With r2SCAN, we obtain for YPd2Si [Pnma] an average interband dielectric loss factor ε″ over the 800–2500 nm band of 31.

With r2SCAN, we obtain for orthorhombic IrZrSi [Pnma, #62] an average interband dielectric loss factor ε″ over the 800–2500 nm band of 18.

Calculations on MgCoB4 [Pbam] with r2SCAN yield an average interband dielectric loss factor ε″ over the 800–2500 nm band of 13.

Calculations on tetragonal Pt2ThGe2 [P4/nmm, #129] with r2SCAN yield an average interband dielectric loss factor ε″ over the 800–2500 nm band of 24.

Calculations on tetragonal AuCuPd2 [P4/mmm, #123] with r2SCAN yield an average interband dielectric loss factor ε″ over the 800–2500 nm band of 28.

With r2SCAN, we obtain for monoclinic TaTiC [C2/m, #12] an average interband dielectric loss factor ε″ over the 800–2500 nm band of 17.

Calculations on orthorhombic PbBa [Cmcm, #63] with r2SCAN yield an average interband dielectric loss factor ε″ over the 800–2500 nm band of 8.2.

Calculations on BaCu2SbAs [P4/nmm] with r2SCAN yield an average interband dielectric loss factor ε″ over the 800–2500 nm band of 19.

With r2SCAN, we obtain for Ag3Ti3S8 [R-3m] an average interband dielectric loss factor ε″ over the 800–2500 nm band of 11.

With r2SCAN, we obtain for tetragonal Zn2Pd5MgY2 [P4/mbm, #127] an average interband dielectric loss factor ε″ over the 800–2500 nm band of 42.

With r2SCAN, we obtain for YPd6Au2 [P42/mnm] an average interband dielectric loss factor ε″ over the 800–2500 nm band of 32.

Calculations on rhombohedral EuCsS2 [R-3m, #166] with r²SCAN+rVV10 yield an average interband dielectric loss factor ε″ over the 800–2500 nm band of 2.4.

With r2SCAN, we obtain for orthorhombic CuRhY [Cmcm, #63] an average interband dielectric loss factor ε″ over the 800–2500 nm band of 26.

Calculations on CaScZn10 [Pmmm] with r2SCAN yield an average interband dielectric loss factor ε″ over the 800–2500 nm band of 27.

Calculations on Pd2In [C2/m] with r2SCAN yield an average interband dielectric loss factor ε″ over the 800–2500 nm band of 27.

Calculations on tetragonal AuCu15Rh4 [P4/mmm, #123] with r2SCAN yield an average interband dielectric loss factor ε″ over the 800–2500 nm band of 39.